compound	space group	functional	surface energy [J/m²]
(210)-oriented orthorhombic AlVS4 surface	I222	r2SCAN+rVV10	0.1